compound & case & functional & remark & result \\
\hline
P-doped rutile TiO₂ (4 P on Ti sites and 1 Ti vacancy per 12 formula units) & lowest arrangement found, stress-free, space group C2, the ideal rutile cell's axes a ≤ b & DFT-LDA & not checked against measurements; the rutile cell is partly reconstructed & lattice parameter a 4.507 Å; b-axis lattice constant 4.521 Å; c-axis length 3.342 Å; volume per f.u. 33.03 Å³; maximum lattice angle deviation from 90° 14.1 degrees \\
rutile TiO₂ with 2 Ti replaced by Sc and 1 oxygen vacancy in a supercell of 8 formula units & lowest arrangement found, (110) film clamped to the lattice of RuO2, space group Imm2, the ideal rutile cell's axes a ≤ b & DFT (PBEsol) & not checked against measurements; for one orientation of the dopants; the film keeps a shear from its dopants' order & lattice parameter a 4.575 Å; b-axis lattice constant 4.575 Å; c-axis length 3.096 Å \\